{"formula": "the first transition state in the aqueous cleavage of the Si-O bond of Si(OSiH3)2(CH3)-OSiH3 (a cluster model of a low-k organosilicate) by water (helped by F⁻)", "case": "3 further explicit waters, etchant at 1 mol/L, associative path; at this point: Si-O forms", "xc": "ωB97M-V/SMD//B3LYP-D4", "Wiberg bond index of the Si–O bond to the leaving group": 0.70, "partial charge on the central Si from IAO population analysis [e]": 1.77, "IAO atomic charge on the departing O atom [e]": -1.01, "Wiberg bond index of the forming Si–O bond": 0.25}
{"formula": "third transition state in the aqueous cleavage of the Si-O bond of SiF2-O in the ring SiF2O(SiH2O)2 (a cluster model of strained SiO2) by acid hydrolysis with H3O⁺", "case": "3 further explicit waters, etchant at 1 mol/L, associative path; at this point: Si-O breaks and H transfer", "xc": "ωB97M-V/SMD//B3LYP-D4", "Wiberg bond index of the Si–O bond to the leaving group": 0.25, "partial charge on the central Si from IAO population analysis [e]": 2.02, "IAO atomic charge on the departing O atom [e]": -0.86}
{"formula": "third transition state in the aqueous cleavage of the Si-O bond of Si(OSiH3)F2-OSiH3 (a cluster model of SiO2) by water (helped by F⁻)", "case": "3 further explicit waters, etchant at 1 mol/L, associative path; at this point: Si-O breaks and H transfer", "xc": "ωB97M-V/SMD//B3LYP-D4", "Wiberg bond index of the Si–O bond to the leaving group": 0.20, "partial charge on the central Si from IAO population analysis [e]": 2.00, "IAO atomic charge on the departing O atom [e]": -0.89}
{"formula": "first transition state in the aqueous cleavage of the Si-O bond of Si(OSiH3)3-OH (a cluster model of SiO2) by acetic acid", "case": "3 further explicit waters, etchant at 1 mol/L, associative path; at this point: Si-O forms and H transfer", "xc": "ωB97M-V/SMD//B3LYP-D4", "Wiberg bond index of the Si–O bond to the leaving group": 0.62, "partial charge on the central Si from IAO population analysis [e]": 1.88, "IAO atomic charge on the departing O atom [e]": -0.76, "Wiberg bond index of the forming Si–O bond": 0.33}
{"formula": "first intermediate in the aqueous cleavage of the Si-O bond of Si(OH)2F-OSiH3 (a cluster model of SiO2) by acid hydrolysis with H3O⁺", "case": "2 further explicit waters, etchant at 1 mol/L, associative path; at this point: adduct", "xc": "ωB97M-V/SMD//B3LYP-D4", "Wiberg bond index of the Si–O bond to the leaving group": 0.41, "partial charge on the central Si from IAO population analysis [e]": 1.96, "IAO atomic charge on the departing O atom [e]": -0.85}
{"formula": "second transition state in the aqueous cleavage of the Si-O bond of SiF3-OB(OH)2 (a cluster model of borosilicate glass) by water (helped by H3PO4)", "case": "3 further explicit waters, etchant at 1 mol/L, associative path; at this point: H transfer", "xc": "ωB97M-V/SMD//B3LYP-D4", "Wiberg bond index of the Si–O bond to the leaving group": 0.66, "partial charge on the central Si from IAO population analysis [e]": 2.03, "IAO atomic charge on the departing O atom [e]": -0.88}
{"formula": "the second transition state in the aqueous cleavage of the Si-O bond of Si((CH2)3NH2)(OH)2-OSiH3 (a cluster model of a low-k film or a silane's monolayer) by OH⁻", "case": "3 further explicit waters, etchant at 1 mol/L, associative path; at this point: Si-O breaks", "xc": "ωB97M-V/SMD//B3LYP-D4", "Wiberg bond index of the Si–O bond to the leaving group": 0.22, "partial charge on the central Si from IAO population analysis [e]": 1.80, "IAO atomic charge on the departing O atom [e]": -1.04}
{"formula": "first intermediate in the aqueous cleavage of the Si-O bond of SiF2-O in the ring SiF2O(SiH2O)3 (a cluster model of SiO2) by acid hydrolysis with H3O⁺", "case": "3 further explicit waters, etchant at 1 mol/L, associative path; at this point: adduct", "xc": "ωB97M-V/SMD//B3LYP-D4", "Wiberg bond index of the Si–O bond to the leaving group": 0.67, "partial charge on the central Si from IAO population analysis [e]": 1.98, "IAO atomic charge on the departing O atom [e]": -1.00}
{"formula": "first transition state in the aqueous cleavage of the Si-O bond of Si(OPO(OH)2)(OSiH3)2-OSiH3 (a cluster model of SiO2) by H3PO4", "case": "3 further explicit waters, etchant at 1 mol/L, associative path; at this point: Si-O forms and H transfer", "xc": "ωB97M-V/SMD//B3LYP-D4", "Wiberg bond index of the Si–O bond to the leaving group": 0.69, "partial charge on the central Si from IAO population analysis [e]": 1.87, "IAO atomic charge on the departing O atom [e]": -1.01, "Wiberg bond index of the forming Si–O bond": 0.40}
{"formula": "2nd intermediate of Si-O scission in SiO2 wet etching (etchant HF, water solvent, cluster model Si(OSiH3)F2-OSiH3)", "case": "1 further explicit water, etchant at 1 mol/L, associative path; at this point: adduct", "xc": "ωB97M-V/SMD//B3LYP-D4", "Wiberg bond index of the Si–O bond to the leaving group": 0.41, "partial charge on the central Si from IAO population analysis [e]": 2.04, "IAO atomic charge on the departing O atom [e]": -0.84}
{"formula": "second intermediate in the aqueous cleavage of the Si-O bond of Si(OSiH3)F2-OSiH3 (a cluster model of SiO2) by water (helped by H3PO4)", "case": "3 further explicit waters, etchant at 1 mol/L, associative path; at this point: adduct", "xc": "ωB97M-V/SMD//B3LYP-D4", "Wiberg bond index of the Si–O bond to the leaving group": 0.67, "partial charge on the central Si from IAO population analysis [e]": 1.94, "IAO atomic charge on the departing O atom [e]": -1.00}
{"formula": "second intermediate in the aqueous cleavage of the Si-O bond of Si(CH3)(OH)2-OSiH3 (a cluster model of a low-k organosilicate) by HF with acetic acid", "case": "3 further explicit waters, etchant at 1 mol/L, its parts already together, associative path; at this point: adduct", "xc": "ωB97M-V/SMD//B3LYP-D4", "Wiberg bond index of the Si–O bond to the leaving group": 0.70, "partial charge on the central Si from IAO population analysis [e]": 1.82, "IAO atomic charge on the departing O atom [e]": -1.02, "Wiberg index of the Si–F bond just formed": 0.52}